Computed values

BaLa2S4 (space group C2/m) by r²SCAN+rVV10 -> calculated Eg^dir 1.23 eV
LaPd3O (space group P4/nmm) by r2SCAN meta-GGA (remark: the magnetic order is undecided) -> maximum atomic magnetic moment μ_max 0.18 μB, μ_0M_s 0.04 T, modulus of the electron spin polarization P(EF) 38 %, energy advantage of parallel spin alignment over the best alternative arrangement 0.0 meV per magnetic atom
Li5AsF2 (space group P4/nmm) by r2SCAN meta-GGA -> density 2.68 g/cm³, E_coh 3.48 eV/atom
CrVTcO6 (space group P4_2nm) by r²SCAN+U -> magnetic moment 0.67 Bohr magnetons per atom